We ran DFT-HSE06 on In2C3N6 (P63/mcm) and found that its calculated least direct gap is 1.79 eV and its calculated band gap with spin-orbit coupling is 1.76 eV.
When Ta3Tl2HS6 (P63/mcm) is calculated with DFT-HSE06, the calculated band gap is 0.00 eV.
We ran r2SCAN+rVV10 on the PbZnCaAs2 (0001) surface (P-3m1) and found that its surface energy is 0.20 J/m².
When NiK2Te2 (Immm) is calculated with r2SCAN+rVV10, the net moment is 0.00 μB per atom.
When Al3YS6 (R3) is calculated with r2SCANh, the volume is 19.1 Å³ per atom.
We ran DFT-r2SCAN on the (010) surface plane of ZnGeN2 (zinc germanium nitride) (Pca21) and found that its surface energy is 1.82 J/m².
We ran the study of adsorption in HSE06 (starting from r2SCAN's structures) on the (001) surface of SrCa4O5 (I4/m) and found that its adsorption energy of F by HSE06 is 0.99 eV.
When 2H-molybdenum diselenide is calculated with DFT-HSE06, the calculated band gap is 1.60 eV. In experiments on it, the band gap is 1.1 eV (2H, bulk, indirect).